{"formula": "SbTeSe4", "sg": "C2/c", "xc": "r²SCAN+D3(BJ)", "shortest distance from Te to its first shell of neighbours [Å]": 2.790, "longest distance from Te to its first shell of neighbours [Å]": 2.813}
{"formula": "Te2I", "sg": "C2/m, monoclinic", "xc": "HSE06+D3", "shortest distance from Te to its first shell of neighbours [Å]": 2.804, "longest distance from Te to its first shell of neighbours [Å]": 3.079}
{"formula": "yttrium cobalt telluride Y3CoTe", "sg": "P21/m, monoclinic", "xc": "r²SCAN", "shortest distance from Te to its first shell of neighbours [Å]": 3.166, "longest distance from Te to its first shell of neighbours [Å]": 3.295}
{"formula": "SnGe5Se5Te", "sg": "P2/m, monoclinic", "xc": "r²SCAN", "shortest distance from Te to its first shell of neighbours [Å]": 2.904, "longest distance from Te to its first shell of neighbours [Å]": 2.925}
{"formula": "Ir3Se2Te4", "sg": "C2/m, monoclinic", "xc": "r²SCAN", "shortest distance from Te to its first shell of neighbours [Å]": 2.592, "longest distance from Te to its first shell of neighbours [Å]": 2.873}
{"formula": "alpha-As2Te3", "sg": "C2/m, monoclinic", "xc": "HSE06+D3", "shortest distance from Te to its first shell of neighbours [Å]": 2.624, "longest distance from Te to its first shell of neighbours [Å]": 3.294}
{"formula": "V3Te2Se4", "sg": "Cm, monoclinic", "xc": "r²SCAN+D3(BJ)", "shortest distance from Te to its first shell of neighbours [Å]": 2.548, "longest distance from Te to its first shell of neighbours [Å]": 2.760}
{"formula": "lead mercury telluride PbHgTe2", "sg": "C2/m, monoclinic", "xc": "r²SCAN", "shortest distance from Te to its first shell of neighbours [Å]": 2.987, "longest distance from Te to its first shell of neighbours [Å]": 3.280}
{"formula": "GaBi3S3Te3", "sg": "Pm, monoclinic", "xc": "r²SCAN+rVV10", "shortest distance from Te to its first shell of neighbours [Å]": 2.674, "longest distance from Te to its first shell of neighbours [Å]": 3.054}
{"formula": "As4Te3S3", "sg": "Cm, monoclinic", "xc": "HSE06+D3", "shortest distance from Te to its first shell of neighbours [Å]": 2.665, "longest distance from Te to its first shell of neighbours [Å]": 3.045}
{"formula": "Hg4SSe2Te", "sg": "R3m, rhombohedral", "case": "+0.75% biaxial strain parallel to (10-10)", "xc": "r²SCAN", "remark": "doubtful: the k-mesh, or the interpolation on it, may be too coarse", "shortest distance from Te to its first shell of neighbours [Å]": 2.793}